Simulation summary

## V2CrW3Pt6 (C2/m)
PET-OMat-S (machine-learned potential) results
remark: not the ground state
Hill shear modulus: 131.6 GPa
Hill-averaged Young's modulus: 332.7 GPa
ω<sub>max</sub>(Γ) of the simulation cell: 247.8 cm-1
ν (Hill average): 0.264
speed of sound (longitudinal, polycrystalline): 4.858 km/s
transverse wave speed c<sub>T</sub> in a polycrystalline solid: 2.752 km/s

## Li<sub>4</sub>CuNBrCl (Imm2)
DFT-r2SCAN results
remark: doubtful
effective mass of electrons: 0.43 mₑ